First-principles data

Q: What does r2SCAN on HSE06 geometries give for the C(i)–Pt(Si) center in Si-I (charge -1, spin 1/2, about Cs symmetry, nucleus: C with 3 Si at 1.81 to 1.87 Å, part of the defect and with the most spin)?
A: The spin density integrated over the atom's Voronoi cell is 0.581 electrons.

Task: estimate the PBEsol on HSE06 geometries result for interstitial Ru in monoclinic HfO2 [P21/c] (charge +3, spin 1/2, about Ci symmetry, nucleus: Hf with 7 O at 2.03 to 2.22 Å, 3.83 Å from the atom with the most spin, mean of 2 alike).
Answer: spin density integrated over the atom's Voronoi cell 0.005 electrons